Computed values

Compound  Symmetry  Functional  E$_{ads}$(NH$_{3}$, molecular) (MLIP energies and geometries) [eV]
Ce$_{3}$P$_{2}$Te(10$\bar{1}$2) surface  #164  PET-MAD  -0.84
HfMoSi(210) surface  #62  PET-MAD  -1.38
Mn$_{2}$FeAl$_{3}$(103) surface  #123  PET-MAD  -0.54